{"compound": "NiCd2Al", "space_group": "Pm", "method": "MACE-MPA-0 (machine-learned potential)", "remark": "without LO-TO splitting", "maximum zone-center phonon frequency (no LO-TO splitting) [cm^-1]": 286}
{"compound": "CaSnCl4", "space_group": "P4/nmm", "system": "pressurized to 4 GPa", "method": "rev-vdW-DF2", "average electron effective mass [m_0]": 0.52}
{"compound": "zinc-blende CdS", "space_group": "F-43m", "method": "r2SCAN meta-GGA", "calculated bandgap [eV]": 1.51, "lab value": "band gap = 2.42 eV (sphalerite, 298 K)"}
{"compound": "Bi4Se3Te3", "space_group": "Pm", "method": "PBE+D3", "remark": "doubtful: the k-points may have missed a band edge, or a crossing of bands", "average electron effective mass [m_0]": 0.12}
{"compound": "HfTaSi2", "space_group": "Pmmn", "method": "MACE-MPA-0 (machine-learned potential)", "E_f [eV atom⁻¹]": -0.35}
{"compound": "CrI2", "space_group": "P2_1", "system": "+3% (010) biaxial strain", "method": "HSE06 hybrid DFT", "calculated bandgap [eV]": 2.36}
{"compound": "PdNiGeSi", "space_group": "Pmn2_1", "system": "+1.5% (001) biaxial strain", "method": "TPSS", "calculated bandgap [eV]": 0.00}
{"compound": "CaZnO2", "space_group": "Cmmm", "method": "revPBE", "hole effective mass mh* harmonically averaged over directions [m_0]": 3.691}
{"compound": "SnHfSi2O8", "space_group": "P3m1", "method": "DFT-LDA", "remark": "doubtful: it includes the strain energy of another functional's geometry", "E_f [eV atom⁻¹]": -2.60}
{"compound": "Sn2FeTaO6", "space_group": "P4/mmm", "method": "LAK", "remark": "not the ground state", "average DOS within approximately ±0.2 eV of the Fermi level [states/eV per atom]": 0.029, "DOS spin polarization near EF [%]": -20.48, "maximum spin magnetic moment on a single atom [μ_B]": 4.193}
{"compound": "CoFe", "space_group": "R-3m", "method": "GGA-PBE", "lattice constant a [angstrom]": 2.538, "unit-cell parameter c [angstrom]": 12.27, "ρ_calc [g/cm3]": 8.354, "average distance from each atom to its closest neighbor [angstrom]": 2.515, "lab value": "CoFe (wairauite, Pm-3m): density = 8.23 g/cm³ (calculated from X-ray cell)"}
{"compound": "ScTaNO", "space_group": "P-6m2", "method": "GGA-PBEsol", "average DOS within approximately ±0.2 eV of the Fermi level [states/eV per atom]": 0.526}
{"compound": "PrBiSe2Cl2", "space_group": "P4mm", "system": "lattice parameters set to PrBiTe2Cl2 values", "method": "PBE+D3(BJ)", "average distance from each atom to its closest neighbor [angstrom]": 2.819, "mean first-shell distance ⟨R⟩ for the Se site [angstrom]": 3.114}
{"compound": "Co3Cu2", "space_group": "P3m1", "system": "+2% (0001) biaxial strain", "method": "GGA-PBE", "volume [Å³ per atom]": 11.6}
{"compound": "SrCo2Si2O8", "space_group": "C2", "method": "PBE+U", "E_f [eV atom⁻¹]": -2.52}
{"compound": "AgCrTe2", "space_group": "R3m", "method": "GGA-PBEsol", "volume [Å³ per atom]": 25.0}
{"compound": "Ba2ZnTeO6", "space_group": "Fm-3m", "method": "GGA-PBEsol", "wavenumber of the lowest-lying optical phonon at the Brillouin zone centre (negative if imaginary) [cm^-1]": 112.9}
{"compound": "Ge", "space_group": "Ia-3", "system": "at 2.5 GPa", "method": "DFT-LDA", "average DOS within approximately ±0.2 eV of the Fermi level [states/eV per atom]": 0.181, "H − H(R-3) [meV atom⁻¹]": 1.720}
{"compound": "Zn2SnGeO6", "space_group": "R3", "system": "+2.25% (0001) biaxial strain", "method": "GGA-PBEsol", "calculated minimum direct band gap [eV]": 1.690}
{"compound": "SiGe", "space_group": "P63/mmc", "method": "GGA-PBE", "average DOS within approximately ±0.2 eV of the Fermi level [states/eV per atom]": 0.372, "relative energy E_rel (reference: R-3m structure) [meV atom⁻¹]": 322.9}
{"compound": "Sc7InN8", "space_group": "P2/m", "method": "PET-OMat-S (machine-learned potential)", "E_f [eV atom⁻¹]": -1.68}
{"compound": "Y2HfGeO7", "space_group": "Cm", "system": "pressurized to 7.5 GPa", "method": "GGA-PBE", "calculated bandgap [eV]": 2.19}
{"compound": "CsCl-type CsBr", "space_group": "Pm-3m", "method": "PET-OMAD-S (machine-learned potential)", "volume [Å³ per atom]": 38.1}
{"compound": "SrPd2As2", "space_group": "I4/mmm", "system": "pressurized to 8 GPa", "method": "PET-MAD-S 1.6 (machine-learned potential)", "wavenumber of the lowest-lying optical phonon at the Brillouin zone centre (negative if imaginary) [cm^-1]": 47.50}